First-principles data

formula & symmetry & case & method & remark & result \\
\hline
BeGeN₂ & Pna2₁, No. 33 & - & PBEsol & - & formation energy -0.74 eV/atom \\
Cr2CoB2 & P4/mbm & neutral B vacancy, 40-atom cell & r2SCAN & - & mean outward shift of the defect site's first shell of neighbours -0.001 Å; largest shift of a host atom 0.047 Å \\
RuPdO4 & Cmmm & - & mBEEF & doubtful: it includes the strain energy of another functional's geometry & formation energy -0.92 eV/atom \\
Pt₂S₃Se₅V₂ & Cm, No. 8 & Te replacing S (site 2 of 3), substitution level 1/6 & LDA & doubtful: the moment doesn't fit the electron count, so bands are partly filled on this k-mesh & net spin moment of the cell 3.648 μB; largest spin moment on one atom 0.991 μB \\
Zr6B3N2 & C2/m & - & MS-B86bl & - & computed band gap 0.00 eV \\
Br₆Li₂MnTl & P-1, No. 2 & (100) surface, t_film = 10.4 Å & HSE06 & - & magnetic moment 0.40 μB/atom \\
silver tetraiodomercurate(II) & I-42m, No. 121 & (101) surface, t_film = 22.6 Å & PBEsol & - & ionization potential 5.76 eV \\
Be3ZnTe2S2 & Cmm2 & - & PET-MAD-S 1.6 (machine-learned potential) & - & shear modulus (Hill average) 43.60 GPa; Young's modulus (Hill average) 107.8 GPa; highest zone-centre vibration of the computed cell 550.1 cm⁻¹; energy of mixing from Be3ZnTe4 and Be3ZnS4 in the P-43m structure 97.67 meV/atom; Poisson's ratio (Hill average) 0.236; longitudinal speed of sound in a polycrystal 5.379 km/s \\
AgLaMgY & P4mm, No. 99 & - & WC & - & density of states within about 0.2 eV of the Fermi level 1.049 states/eV per atom; mean Fermi velocity 2.472 10⁵ m/s \\
Ba₃Hf₂O₉Zr & P-3m1, No. 164 & - & HSE06 & - & computed widest gap near the Fermi level 4.989 eV; computed gap between filled and empty levels 4.989 eV \\
CoCu₂Ru & P4/mmm, No. 123 & Ag replacing Ru, substitution level 1/9 & r2SCAN & - & density of states within about 0.4 eV of the Fermi level 0.740 states/eV per atom; spin polarisation near the Fermi level -16.44 %; largest spin moment on one atom 2.030 μB \\
Na₂S₃Sb₂Se & Pm, No. 6 & - & PBEsol & - & formation energy -0.67 eV/atom \\